compound & symmetry & functional & average vacancy-set energy [eV] \\
\hline
Ru2VGa & Fm-3m & DFT-r2SCAN & 2.32 \\
orthorhombic WRh$_2$ & Immm, No. 71 & DFT-r2SCAN & 2.46 \\
Zr3Cu3GeSi2 & Fmmm & DFT-r2SCAN & 2.39 \\
BaAu4In4 & P42/nmc & DFT-r2SCAN & 0.85 \\
hexagonal Ho$_3$Cu$_2$Si$_4$ & P-62m, No. 189 & DFT-r2SCAN & 2.07 \\
orthorhombic Ta$_3$WNi$_2$ & Fmm2, No. 42 & DFT-r2SCAN & 2.89 \\
Zr2Mn3Ge & R-3m & DFT-r2SCAN & 2.25 \\
orthorhombic YGe$_2$ & Cmcm, No. 63 & DFT-r2SCAN & 1.53 \\
cubic LiCo$_3$Al$_4$ & Im-3m, No. 229 & DFT-r2SCAN & 0.86 \\
tetragonal ThNiGe & P4/nmm, No. 129 & DFT-r2SCAN & 1.50 \\
rhombohedral TiV$_2$Tc$_2$ & R-3m, No. 166 & DFT-r2SCAN & 2.75 \\
orthorhombic SrSn & Cmcm, No. 63 & DFT-r2SCAN & 1.19 \\